Computed values

## ordered In₀.₅Ga₁.₅Te₅ [Cm]
revPBE0 results
remark: doubtful: it includes the strain energy of another functional's geometry
formation energy referenced to the Cc phases of In₂Te₅ and Ga₂Te₅: 5.355 meV/atom